crystal, symmetry, functional, C44 [GPa], VRH Poisson's ratio, polycrystalline longitudinal sound velocity [km/s], S-wave velocity of the polycrystalline material [km/s], Debye temperature Θ_D from the average sound velocity [K]
Cd3Zn5S6Se2, P3m1, MACE-MPA-0 (machine-learned potential), 14.80, 0.338, 4.281, 2.119, 248.1